First-principles data

Calculations on SrCu5 (F-43m) with mBEEF yield a formation energy per atom of 0.1 eV atom⁻¹.
Calculations on Nb2Ni (I4/mcm) with HSE06 hybrid DFT yield an elastic constant C33 of 342.6 GPa, an elastic constant C44 of 66.76 GPa, a Poisson's ratio (Hill) of 0.372, a longitudinal wave speed cL in a polycrystal of 5.718 km s⁻¹, a transverse elastic wave velocity in the polycrystal of 2.580 km s⁻¹ and a Debye temperature from elastic constants of 348.0 K.